Calculated properties

MnTiO₄ in P2₁/c / r2SCAN meta-GGA / reflectance at 58.4 nm by TDDFT: 10.6 % / reflectance at 30.4 nm by TDDFT: 0.88 % / depth of absorption at 58.4 nm by TDDFT: 6.6 nm / depth of absorption at 30.4 nm by TDDFT: 14.0 nm